First-principles data

- CdPSe3/WSeTe bilayer: HSE06 with r2SCAN's spin-orbit shift calculated energy gap of the bottom layer 1.49 eV, calculated energy gap of the top layer 2.37 eV
- MoSeS/WS2 bilayer: HSE06 with r2SCAN's spin-orbit shift calculated energy gap of the bottom layer 2.04 eV, calculated energy gap of the top layer 1.94 eV
- ScOBr/GeI2 bilayer: HSE06 with r2SCAN's spin-orbit shift calculated energy gap of the bottom layer 2.66 eV, calculated energy gap of the top layer 4.83 eV
- GeS/MoSi2N4 bilayer: HSE06 with r2SCAN's spin-orbit shift calculated energy gap of the bottom layer 2.40 eV, calculated energy gap of the top layer 2.38 eV
- LaOBr/BiI3 bilayer: HSE06 with r2SCAN's spin-orbit shift calculated energy gap of the bottom layer 2.16 eV, calculated energy gap of the top layer 5.54 eV
- MoTeS/WSSe bilayer: HSE06 with r2SCAN's spin-orbit shift calculated energy gap of the bottom layer 1.90 eV, calculated energy gap of the top layer 1.49 eV
- MoTe2/PtTeS bilayer: HSE06 with r2SCAN's spin-orbit shift (remark: unreliable, as it has next to no gap) calculated energy gap of the bottom layer 1.23 eV, calculated energy gap of the top layer 1.37 eV
- PdSe2 on PtSe2: HSE06 with r2SCAN's spin-orbit shift calculated energy gap of the bottom layer 1.74 eV, calculated energy gap of the top layer 2.25 eV